DFT results

crystal & symmetry & system & theory & remark & result \\
\hline
HgMg5STe5 & Pmm2 & - & MVS & - & hole mass (harmonic mean over directions) 0.646 m_e \\
Pt4AsN7 & R3 & - & DFT-PBEsol & - & hole mass (harmonic mean over directions) 0.863 m_e \\
ZrS2 & P63mc & -0.5% biaxial strain in the (0001) plane & SCAN+rVV10 & - & hole mass (harmonic mean over directions) 0.826 m_e; energy relative to the unstrained cell 0.659 meV/atom; mean in-plane stress, positive in tension -0.836 GPa \\
La3CuGeS7 & P63 & on the lattice of La3CuPbS7 & DFT-PBEsol & - & hole mass (harmonic mean over directions) 1.059 m_e \\
ordered PbSe0.8Te0.2 & P6_3/mmc & - & DFT-PBEsol & - & hole mass (harmonic mean over directions) 0.346 m_e; energy relative to the P3m1 order -0.870 meV/atom \\
Rb2MgHgF6 & Fm-3m & - & TASK & doubtful & hole mass (harmonic mean over directions) 4.303 m_e \\
C10Br8N2 & P2_1/c & at 1 GPa & optPBE-vdW & doubtful & hole mass (harmonic mean over directions) 3.474 m_e \\
RbIBr2 & R-3m & +1.2% uniaxial strain along [0001] & DFT-r2SCAN & - & hole mass (harmonic mean over directions) 2.117 m_e; energy relative to the unstrained cell 0.197 meV/atom; uniaxial stress, positive in tension 0.090 GPa \\
scandium oxybromide (ScOBr) & C2/m & - & HSE06+D3(BJ) & doubtful & hole mass (harmonic mean over directions) 1.218 m_e \\
C2H2BClF3N & P-1 & at 1 GPa & r2SCAN+D3(BJ) & doubtful: two programs disagree under rVV10 & hole mass (harmonic mean over directions) 4.370 m_e \\
montroydite (mercury oxide) & - & -0.75% uniaxial strain along [100] & rev-vdW-DF2 & - & hole mass (harmonic mean over directions) 1.282 m_e; energy relative to the unstrained cell 0.254 meV/atom; uniaxial stress, positive in tension -0.620 GPa \\
CaPtO3 & Cmcm & +2.25% shear strain between [100] and [010] & GLLB-SC & - & hole mass (harmonic mean over directions) 2.420 m_e \\
zincblende magnesium selenide & - & +3.38% shear strain between [001] and [110] & mBEEF & - & hole mass (harmonic mean over directions) 0.657 m_e; energy relative to the unstrained cell 2.731 meV/atom; shear stress 0.989 GPa \\
CdSiCl6 & R-3 & - & DFT-PBEsol & doubtful & hole mass (harmonic mean over directions) 1.702 m_e \\
vacancy-ordered double perovskite cesium hexaiodoplatinate & - & - & DFT-PBEsol & doubtful & hole mass (harmonic mean over directions) 0.758 m_e \\
C6H28N6S6Si2 & P-1 & - & DFT-r2SCAN & doubtful & hole mass (harmonic mean over directions) 6.695 m_e \\